Simulation summary

| crystal | functional | remark | reaction energy with each species adsorbed separately [eV] |
|---|---|---|---|
| conversion of adsorbed Ti(NH₂)I₂ and adsorbed hydrogen into adsorbed Ti(NH₂)I and adsorbed HI on N/Ti-terminated TiN(100) | RPBE//rev-vdW-DF2 | this method puts whole depositions too far uphill | 1.75 |